## SiGe (R3m), (0001) plane strained biaxially by +1%
GFN1-xTB (tight binding) results
lowest optical phonon frequency at Γ (imaginary shown as negative): 72.48 cm-1

## SnCdTe2, sheet
rSCAN results
direction-averaged hole mass m$_h$ (harmonic mean): 0.772 m₀

## TiZr$_2$HfO$_8$ (Pmm2)
PET-OMat-S (machine-learned potential) results
atomic volume: 11.1 Å3/atom

## AlGa3P4 (P-43m), +1.5% biaxial strain in the (001) plane
PBE+D3(BJ) results
atomic volume: 20.9 Å3/atom

## ZnTe (zinc telluride) (P6$_4$22)
PBE results
formation enthalpy: -0.31 eV atom⁻¹
measured: ZnTe (F-43m): formation enthalpy -28.1 kcal/mol (298 K)

## Al$_2$MgCGe (P3m1), pressurized to 3 GPa
SCAN results
mean density of states in a window of roughly ±0.2 eV centred on E$_F$: 0.134 states/eV per atom

## SnHfO$_4$ (Cmmm), uniaxial ε_[010] = -1.5%, ε$_⊥$ = 0
PBE results
E$_{strain}$: 4.058 meV per atom
longitudinal stress in uniaxial tension (+) or compression (−): -6.563 GPa

## ZnMgO$_2$ (R$\bar{3}$m)
PBE results
atomic volume: 9.9 Å3/atom

## Sc2Ge2Se5 (P-3m1)
PBE results
direction-averaged hole mass m$_h$ (harmonic mean): 0.601 m₀

## HfZr3O8 (P-42m), +1% biaxial strain in the (001) plane
PET-OMat-S (machine-learned potential) results
E$_{strain}$: 3.812 meV per atom
average in-plane stress (tensile positive): 5.223 GPa

## Mo$_5$W$_3$N$_8$ (P$\bar{3}$m1), pressurized to 6 GPa
r²SCAN results
relative volume variation: -1.527 %

## GaInN$_2$ (P3m1), uniaxial ε_[1$\bar{1}$00] = +1.5%, ε$_⊥$ = 0
PET-MAD-S 1.6 (machine-learned potential) results
E$_{strain}$: 2.321 meV per atom
longitudinal stress in uniaxial tension (+) or compression (−): 3.705 GPa